{"formula": "CH3C* → CH2C* + H* on Co(0001)", "xc": "harmonic transition-state theory on rev-vdW-DF2", "remark": "this method missed its lab check on barriers", "log10 of the rate constant of the forward reaction in s⁻¹ at 200 °C": 6.1, "log10 of the rate constant of the forward reaction in s⁻¹ at 300 °C": 7.2, "log10 of the rate constant of the forward reaction in s⁻¹ at 400 °C": 7.9, "lg(k_rev/s⁻¹) at 300 °C, site-normalised, unit coverages": 8.4}
{"formula": "Si40C44H60 model of a-SiC:H at 42 at% H", "case": "one NH3 molecule, in the limiting constriction of one cell, whose centre lies 1.47 Å from the nearest atom of the undistorted network, shortest contact 1.69 Å for H···H", "xc": "transition-state theory on r2SCAN+rVV10", "remark": "not checked against measurements; the glass is a bond-switching model; a lower path may be missing; uncertain by an order of magnitude or more; a real film may be far more permeable", "decimal logarithm of the permeability P (mol m⁻¹ s⁻¹ Pa⁻¹) of that simulation cell in the dilute-gas limit at 25 °C": -31.9, "decimal logarithm of the permeability P (mol m⁻¹ s⁻¹ Pa⁻¹) of that simulation cell in the dilute-gas limit at 200 °C": -25.8, "decimal logarithm of the permeability P (mol m⁻¹ s⁻¹ Pa⁻¹) of that simulation cell in the dilute-gas limit at 400 °C": -22.7}
{"formula": "reaction Ru(EtCp)2* → Ru(cyclo[C(CHCH3)CHCHCHCH])(EtCp)* + H* on Ru(0001) precovered with 5.0 O per nm²", "case": "slab cell with a surface area of 1.59 nm²", "xc": "harmonic transition-state theory on optB88-vdW//rev-vdW-DF2", "remark": "the same calculation in rev-vdW-DF2 missed its lab check on clean surfaces' barriers; the barrier may be too high, as the path starts above the reactants' lowest state; any barrier to entering the layer is left out; may be too fast, as any rise to the separated fragments isn't counted", "log10 of the reactive uptake coefficient at 300 °C, excluding site blocking by the layer": 0.0}
{"formula": "SiOCH model surface of methylated a-SiO2 (2.8 Si-CH3/nm², 1.4 OH/nm²)", "case": "reaction O-[C5H13O2Si]* + MoO2Cl2 → O-MoO2Cl* + [C5H13O2Si]Cl at a full inhibitor layer of trimethoxy(propyl)silane (bound by Si(nPr)(OMe)3 + H* → SiC5H13O2* + CH4O; 0.7 per nm²), in-plane cell area 1.45 nm²", "xc": "r2SCAN+rVV10", "remark": "one patch of a glass that a learned potential made; the slab may have a lower form", "interatomic distance between the reacting silicon and chlorine atoms at the transition state [Å]": 2.46, "interatomic distance between the reacting molybdenum and oxygen atoms at the transition state [Å]": 2.18, "interatomic distance between the reacting silicon and oxygen atoms at the transition state [Å]": 1.85, "interatomic distance between the reacting molybdenum and chlorine atoms at the transition state [Å]": 2.60}
{"formula": "gas-phase reaction SnF4(NH3) → SnF4 + NH3", "xc": "ωB97M-V//PBE0-D3(BJ)", "remark": "not checked against measurements", "BDE at 298 K [kJ/mol]": 115.4, "Gibbs free energy of reaction at 298 K and 1 bar [kJ/mol]": 75, "Gibbs free energy of reaction at 500 K and 1 bar [kJ/mol]": 48, "Gibbs free energy of reaction at 700 K and 1 bar [kJ/mol]": 20}
{"formula": "amorphous oxide with a metal composition of In:Ga:Zn = 2:3:1", "case": "O atom (bonded to 2 In and 1 Ga at 1.85 to 2.10 Å), no defects, quench #1", "xc": "LAK on r2SCAN geometries", "remark": "such values missed their lab check; a learned potential made the glass", "¹⁷O C_Q [MHz]": 5.62}
{"formula": "amorphous InGaZnO4 quenched at 3 K/ps", "case": "O atom (bonded to 1 In, 1 Ga and 1 Zn; 2.71 Å from the defect) at an O vacancy holding one H (charge -1; as H on metal; the missing O was bonded to 1 In, 1 Ga and 2 Zn; nearest metals Zn at 1.6 Å, Zn at 1.9 Å, Ga at 2.2 Å, In at 2.6 Å and Ga at 3.0 Å)", "xc": "HSE06 on r2SCAN geometries", "remark": "such values missed their lab check; a learned potential made the glass; metals trap two of the electrons, and in HSE06 such forms are almost never as stable as charge +1", "¹⁷O C_Q [MHz]": 4.48}
{"formula": "α-Al2O3", "sg": "R-3c, No. 167", "case": "oxygen-site vacancy neighboring nitrogen substituting for oxygen (V_O–N_O), charge +2, spin 1/2, about C1 symmetry, nucleus: Al with 5 O at 1.86 to 1.97 Å and 1 N at 2.00 Å, 2.0 Å from the atom with the most spin", "xc": "r2SCAN on HSE06 geometries", "²⁷Al CQ [MHz]": -1.57, "local spin population from Voronoi analysis [electrons]": 0.004}